Computed values

Within GGA-PBEsol, tungsten triselenide (WSe₃) (Pm-3m) is found to have a calculated energy gap of 0.00 eV.
Within LDA, cesium oxide (Cs₂O) (R-3m) (biaxial ε∥ = -2%, (0001) plane) is found to have an elastic strain energy of 2.968 meV/atom and a mean biaxial stress (tension positive) of -0.835 GPa.